First-principles data

Calculations on the initial uptake of Mo(CO)6 after the inhibitor aniline (100 Pa; a full layer wherever it stays) on bare Mo(110) versus amorphous Si3N4 with 4.3 NH2 and 4.3 NH per nm² (precursor at 10 Pa) with transition-state theory on rev-vdW-DF2//r²SCAN+rVV10 (no better than guessing on published processes) (remark: this method missed its lab check on sticking probabilities; first steps on ideal surfaces, not a film's selectivity; one patch of a glass that a learned potential made; the slab has a lower form; this approach missed its lab check on selectivity; uptake on Mo(110) may be too low) yield an orders of magnitude by which uptake on Mo(110) is faster than on Si3N4 at 150 °C of -6.0, an orders of magnitude by which uptake on Mo(110) is faster than on Si3N4 at 250 °C of -5.5 and an orders of magnitude by which uptake on Mo(110) is faster than on Si3N4 at 350 °C of -5.3.